According to PET-OMat-S (machine-learned potential), an isolated sheet of MoSSe has an in-plane ⟨Y_2D⟩ of 104.9 N/m.
According to GFN1-xTB (tight binding), an isolated sheet of C has an in-plane ⟨Y_2D⟩ of 346.2 N/m.